DFT results

Calculations on crystalline tantalum nitride on hafnium silicate with r²SCAN (remark: a learned potential made the glass) yield a work function of the parted electrode of 5.111 eV and a unrelaxed work of separation of 0.597 J/m².
With r²SCAN, we obtain for molybdenum on zirconia (remark: a learned potential made the glass) a work function of the parted electrode of 4.094 eV and a unrelaxed work of separation of 2.835 J/m².
With r²SCAN, we obtain for Ni₃Mn on alumina (remark: a learned potential made the glass) a work function of the parted electrode of 4.382 eV and a unrelaxed work of separation of 1.457 J/m².
Calculations on Os₃Cr on hafnium silicate with r²SCAN (remark: a learned potential made the glass) yield a work function of the parted electrode of 4.562 eV and a unrelaxed work of separation of 1.536 J/m².
With r²SCAN, we obtain for largely disordered CdLu on zirconia, with 2 interfacial O atoms per nm² (remark: a learned potential made the glass) a work function of the parted electrode of 3.250 eV and a unrelaxed work of separation of 4.804 J/m².
With r²SCAN, we obtain for crystalline Mo₃TaN₄ on alumina, with 7 interfacial O atoms per nm² (remark: a learned potential made the glass) a work function of the parted electrode of 6.192 eV.
With r²SCAN, we obtain for largely disordered LuRe on zirconia, with 7 interfacial O atoms per nm² (remark: a learned potential made the glass) a work function of the parted electrode of 3.410 eV.
With r²SCAN, we obtain for largely disordered NbTl on zirconia (remark: a learned potential made the glass) a work function of the parted electrode of 3.763 eV and a unrelaxed work of separation of 1.834 J/m².
Calculations on crystalline W₃Ni on zirconia with r²SCAN (remark: a learned potential made the glass) yield a work function of the parted electrode of 4.698 eV and a unrelaxed work of separation of 3.140 J/m².
With r²SCAN, we obtain for crystalline niobium nitride on hafnium oxide (remark: a learned potential made the glass) a work function of the parted electrode of 2.911 eV and a unrelaxed work of separation of 2.153 J/m².
With r²SCAN, we obtain for Sn₃Ru on alumina (remark: a learned potential made the glass) a work function of the parted electrode of 4.355 eV and a unrelaxed work of separation of 0.358 J/m².
With r²SCAN, we obtain for silver on zirconia (remark: a learned potential made the glass) a work function of the parted electrode of 4.051 eV and a unrelaxed work of separation of 0.507 J/m².